Calculated properties

Crystal & Space group & Functional & Remark & Computed band gap E_g [eV] \\
\hline
Rb2Cu2Mn2Te3S & C2 & LDA & not the ground state & 0.2 \\